gallium zinc oxide (amorphous, 1 Ga per 1 Zn), hydroxyl's H at interstitial H (charge -1; with two electrons trapped on metals) by HSE06 on r²SCAN geometries (remark: such values missed their lab check, which had only other elements; a learned potential made the glass; some sites may ionize in a larger cell; most sites include a lasting rearrangement of the glass) -> size of the quadrupole coupling C_Q of ²H (mean over 33 sites) 0.234 MHz, size of the quadrupole coupling C_Q of ²H (lowest of 33 sites) 0.107 MHz, size of the quadrupole coupling C_Q of ²H (highest of 33 sites) 0.315 MHz, scatter (1σ) of the size of the quadrupole coupling C_Q of ²H (over 33 sites) 0.052 MHz, size of the quadrupole coupling C_Q of ²H (mean over the 12 sites where its O is bonded to 1 Ga and 1 Zn) 0.241 MHz, size of the quadrupole coupling C_Q of ²H (mean over the 8 sites where its O is bonded to 1 Ga and 2 Zn) 0.213 MHz